[SevenNet-l3i5 (machine-learned potential)] Ba₃CaSi₈ (No. 65): energy of formation = -0.32 eV per atom
[DFT (PBE)] Ca₃Ag₃P₂As (No. 174) (remark: doubtful): shear modulus (Hill average) = 39.24 GPa, Young's modulus (Hill average) = 98.11 GPa, elastic constant C11 = 115.4 GPa, elastic constant C12 = 38.66 GPa, elastic constant C13 = 40.47 GPa, elastic constant C33 = 118.9 GPa
[DFT (PBE)] In₂GaAlAs₄ (No. 25), +0.5% biaxial strain in the (100) plane: energy relative to the unstrained cell = 0.388 meV/atom, mean in-plane stress, positive in tension = 0.469 GPa
[DFT (PBE)] SnZr₃Ge₄ (No. 215): energy of formation = 0.29 eV per atom
[RPBE] In₄Al₂P₅As (No. 6): mean electron mass = 0.10 electron masses
[DFT (PBEsol)] PbSi5N8 (R-3m), +1.5% biaxial strain in the (0001) plane: strain normal to the (0001) plane = -0.573 %
[DFT (PBE)] CeTi₂Ga₂Sb (No. 99), at 1 GPa: lattice constant a = 4.072 Å, lattice constant c = 7.708 Å, density = 6.458 g/cm³, mean distance to the nearest neighbour = 2.777 Å, shortest distance from Sb to its first shell of neighbours = 2.917 Å, longest distance from Sb to its first shell of neighbours = 3.098 Å
[DFT (PBE)] SnFeGe (No. 46), spins alternating (001) planes: lattice constant a = 5.137 Å, lattice constant b = 6.277 Å, lattice constant c = 6.251 Å, density = 8.145 g/cm³, mean distance to the nearest neighbour = 2.630 Å
[DFT (LDA)] titanium disulphide (No. 164), +2.4% uniaxial strain along [1-100]: lowest optical phonon at the zone centre (negative if imaginary) = 186.6 cm⁻¹
[DFT (PBEsol)] MgIn2S4 (Fd-3m) (remark: doubtful): hole mass (harmonic mean over directions) = 0.724 m_e
[PBE+D3(BJ)] lanthanum lutetium oxide (No. 156), at 4 GPa: volume = 13.9 Å³ per atom
[DFT (PBE)] FeCoAl₂As₂ (No. 166), +2% biaxial strain in the (11-20) plane, other dimensions held: net moment = 0.11 μB per atom
[MACE-MPA-0 (machine-learned potential)] Na₂Zn (No. 140) (remark: doubtful: it relaxed to a cell whose proportions differ from the given one's by over 8%): elastic constant C44 = 8.40 GPa
[vdW-DF-C09] ScAgGe (No. 189): volume = 18.1 Å³ per atom
[DFT (PBEsol)] Ta₄RuN₅ (No. 187): energy of formation = -0.90 eV per atom
[DFT (PBEsol)] NaSn₃ (No. 221), -2.4% uniaxial strain along [001]: density of states within about 0.2 eV of the Fermi level = 0.429 states/eV per atom, uniaxial stress, positive in tension = -0.812 GPa